As measured, CrBr3 (R-3) has a density of 4.68 g/cm³ and a cohesive energy of 2.94 eV per atom (heats of formation). When rhombohedral CrBr₃ is calculated with r²SCAN+rVV10, the ρ is 4.58 g/cm³, the decomposition energy (negative if stable) is -254 meV/atom and the E_coh is 3.13 eV atom⁻¹.
When Cr₂RbF₆ [F222] is calculated with r²SCAN+U, the cell volume per atom is 17.6 Å3/atom.
We ran DFT-PBE on CrLaOSe₂ [Pnma] and found that its highest magnetic moment on any atom is 2.41 μ_B, its μ0M is 0.36 T and its energy by which FM order is favored over the best competing order is 2 meV per magnetic atom.
When Tl₂Pd₄Na₃ [Immm] is calculated with DFT-r2SCAN, the ρ is 7.26 g/cm³, the decomposition energy (negative if stable) is 10 meV/atom and the N(EF) is 0.34 per eV per atom.
We ran r²SCAN+U+rVV10 on Mo₂Cs₃Cl₉ [P6₃/mmc] and found that its magnetic moment is 0.00 μB per atom.
We ran DFT-r2SCAN on RbPdPb [F-43m] and found that its ρ is 6.18 g/cm³, its decomposition energy (negative if stable) is 170 meV/atom, its E_coh is 2.70 eV atom⁻¹ and its N(EF) is 0.03 per eV per atom.
When half-Heusler SnPtHf (treated as non-magnetic) is calculated with DFT-r2SCAN, the bulk modulus K is 153 GPa.
We ran DFT-HSE06 on PbKSb [P6₃mc] and found that its calculated band gap is 0.63 eV.